Computed values

amorphous phase of In-Ga-Zn-O with 2:3:1 cation stoichiometry, O atom (bonded to 2 In and 1 Ga; 3.03 Å from the defect) at interstitial H (charge +1; as a hydroxyl; nearest metals Ga at 2.5 Å, In at 2.6 Å, In at 2.6 Å, In at 2.8 Å and Zn at 3.2 Å) by r2SCAN (remark: such values missed their lab check; a learned potential made the glass; includes a lasting rearrangement of the glass) -> ¹⁷O quadrupolar coupling constant C_Q 3.95 MHz, EFG asymmetry parameter η 0.12